Ir_i in a-SiCN:H ([H] = 21 at.%) (E<sub>F</sub> = E<sub>g</sub>/2 above the VBM) was studied in r2SCAN+rVV10 on r2SCAN geometries (remark: not checked against measurements; the glass is a bond-switching model; the guest binds to a flaw of the glass in some cells), where its lowest-energy charge state equals 1 e.